DFT results

| crystal | symmetry | system | theory | result |
|---|---|---|---|---|
| AlCuV₂ | No. 156 | - | GGA-PBEsol | volume 13.3 Å³/atom |
| InScN₂ | No. 123 | - | PBE+D3(BJ)-ATM | formation energy -0.84 eV/atom |
| ZrHfN₂ | No. 129 | -1% biaxial strain in the (001) plane | GGA-PBE | volume 11.7 Å³/atom |
| MoReN₂O₂ | No. 7 | - | GGA-PBE | lattice constant a 5.014 Å; lattice constant b 4.791 Å; lattice constant c 5.230 Å; density 9.325 g/cm³; mean distance to the nearest neighbour 2.017 Å; β of the conventional cell 104.1 ° |